Simulation summary

At the r2SCAN-D4//ωB97X-D3(BJ) level, gaseous WCl4(OiPr)2 (name: tetrachlorodiisopropoxotungsten) (remark: not checked against measurements) shows a VIE of 9.53 eV, a vertical EA of 2.73 eV, an AEA of 3.03 eV and an anion vertical electron detachment energy (VEDE) of 3.15 eV.

According to r2SCAN, Zn interstitial in hydrogenated amorphous silicon (a-Si:H, 10 at.% H) (E_F − E_VBM = E_g/2) (remark: not checked against measurements; a learned potential made the glass; no lower charge was tried) has a ground-state charge state of 0.00 e.

At the RPBE on rescaled r2SCAN geometries level, a freestanding 1.28 nm (100) film of nickel monosilicide (Pnma) (20-atomic-layer slab, Si-terminated on both sides, unrelaxed spacing of 0.87 Å to the subsurface Ni layer, ordered N adlayer of 5.4 atoms/nm² on the top surface) (remark: partly reconstructed from the ideal cut; functionals differ widely on its moments) shows an electronic density of states D(E_F) per atom of the conducting material of 0.504 states/(eV atom).

At the LAK on r2SCAN geometries level, an O atom (bonded to 3 In and 1 Ga; 3.29 Å from the defect) at an O vacancy (charge 0; the missing O was bonded to 1 In, 1 Ga and 1 Zn; nearest metals Zn at 1.5 Å, In at 1.6 Å, Ga at 2.6 Å, Ga at 3.3 Å and In at 3.7 Å) in amorphous InGaZnO4 quenched at 3 K/ps (remark: such values missed their lab check; a learned potential made the glass) shows a ¹⁷O NMR quadrupolar coupling parameter C_Q of 3.33 MHz.

According to r2SCAN, Be-substituted GaSb (F-43m, 3.12% Be occupancy on the Ga site, 5.5×10²⁰ cm⁻³) (ordered doping with neutral centers, lattice parameters constrained to undoped r2SCAN+rVV10 values, excluding spin-orbit coupling) (remark: not checked against measurements) has a L-valley energy relative to the conduction band minimum in the undoped host of 0.194 eV, a doping-induced shift of the L valley relative to the conduction band edge of -0.037 eV, an E_c(0.81 ΓX) − E_CBM in the undoped host of 0.557 eV and a Δ-valley shift with respect to the CB edge due to doping (valley at 0.81 of Γ→X) of -0.049 eV.

At the r2SCAN+rVV10 level, the reaction O-H* + SiMe(OMe)3 + H2O → O-SiMe(OMe)2* + MeOH + H2O (first ligand exchange) on α-cristobalite SiO2(101) with 4.9 single silanols per nm² (1.63 nm² cell) (remark: not checked against measurements) shows an E_coads of both molecules prior to reaction, negative for binding of -1.86 eV, a reaction energy from separated reactants to separated products of -0.54 eV, a reaction energy from separated reactants to separated products at the most favorable site found of -0.83 eV, a reaction energy from isolated reactants to adsorbed products (before desorption) of -1.81 eV and a desorption energy for both volatile products of 1.27 eV.

According to optB88-vdW on rev-vdW-DF2 geometries, an ordered monolayer of the carboxylic acid C7H5F9O2 (R-COOH → RCOO* + ½ H2, R = 1H,1H,2H,2H-perfluorohexyl) on clean RuAl(110) surface (grafting density 2.28 molecules/nm², 2 per simulation cell) (remark: not checked against measurements; r2SCAN+rVV10's magnetism here may be an artefact; noisy by about 0.05 eV) has a substrate work function before coating of 4.93 eV.

According to r2SCAN ΔSCF on r2SCAN+rVV10 geometries, a surface Al atom (bonded to 3 N, and to F of the adsorbate; 1.8 Å below the adsorbate-free surface's top heavy atom) beside reacted WF6 (split into F5H2NW (with NH2 from the slab, on N) and F (on Al)) on AlN(10-10), with one NH2 on each top Al and one H on each top N (coverage 1.08 per nm²) (remark: its lab check passed, but had no case like this; other products may be lower) has an Al 2p3/2 CLS relative to the substrate component of 0.33 eV, an Al 2p3/2 initial-state shift vs. the substrate line of -0.11 eV and a relaxation contribution to the Al 2p3/2 chemical shift with respect to the substrate peak of 0.44 eV.